According to r²SCAN+rVV10, Ga₄SnSb₂Se (101) (I4̄2m, no. 121) (outermost layer Ga, subsurface Se, from the bulk band edges) has an electron affinity of 4.2 eV. According to r²SCAN+U, K2NiF4-type La₂NiO₄ (101) (outermost layer NiO, subsurface O, from the bulk band edges) has an electron affinity of 2.8 eV. According to HSE06, TlPd₂Se₃ (0001) (P3̄m1, no. 164) (outermost layer Tl, subsurface 3 Se, from the bulk band edges) has an electron affinity of 4.2 eV. According to HSE06, Ba₄AgAuO₆ (100) (Cmcm, no. 63) (outermost layer O, subsurface O and 2 Ba, from the bulk band edges) has an electron affinity of 0.3 eV.